Simulation summary

Crystal & Space group & System & Method & Work function [eV] & experiment \\
\hline
(10-11) AgAl surface & R-3m, #166 & 10.2 Å thick & PW91 & 3.83 & - \\
(110) TiNbRu$_{2}$ surface & Fm-3m, #225 & 4.4 Å thick & r²SCAN & 4.32 & - \\
(001) C54 titanium disilicide surface & Fddd, #70 & 6.4 Å thick & LDA & 4.02 & TiSi2 (Fddd): work function 4 eV \\
(100) Nb$_{2}$WMo$_{2}$ surface & C2/m, #12 & 19.5 Å thick & GGA-PBEsol & 3.77 & - \\